PbAl2O4 (P21): theory against experiment

Density
- calculated, r2SCAN: 5.46 g/cm³
- expt.: 5640 kg/m³, or 5.64 g/cm³